Simulation summary

[rev-vdW-DF2//r2SCAN+rVV10] acetic acid adsorbed on bare GaP(110), coverage 0.80 per nm², intact (remark: the same calculation in r2SCAN+rVV10 missed its lab check): adsorbate binding energy E_b (more negative = stronger binding) = -0.99 eV
[dielectric-dependent range-separated hybrid r2SCAN] (Fe_MoV_Te) pair in suspended monolayer 2H-MoTe₂ (remark: a charge is only barely stable): stable charge state at midgap Fermi level = 0.00 e, maximum stable charge state = 1 e, stable charge state, min. = -2 e
[binary-encounter-Bethe (BEB) theory on G0W0 levels//ωB97X-D3(BJ)] gaseous RuHCl, name: chlorohydridoruthenium (remark: not checked against measurements; a ground state's spin is unsure): total electron-impact ionization cross section Q_ion(70 eV) = 9.76 Å², total electron-impact ionization cross section Q_ion(100 eV) = 9.41 Å², total electron-impact ionization cross section Q_ion(200 eV) = 7.44 Å², total electron-impact ionization cross section Q_ion(500 eV) = 4.38 Å², total electron-impact ionization cross section Q_ion(1000 eV) = 2.66 Å²
[harmonic transition-state theory on rev-vdW-DF2] reaction Si2Cl6* → 2 SiCl3* on Si-terminated PtSi(011) (axes b < a < c) precovered with 15.8 Si per nm², 1.58 nm² cell (remark: this method missed its lab check on clean surfaces' barriers; the search may have missed a lower arrangement of the layer; DFT didn't follow the whole path; may be too fast, as any rise to the separated fragments isn't counted): log10 k_fwd (s⁻¹) at 200 °C = 5.7, log10 k_fwd (s⁻¹) at 300 °C = 6.9, log10 k_fwd (s⁻¹) at 400 °C = 7.8, log10 of the reactive sticking coefficient at 300 °C = -5.3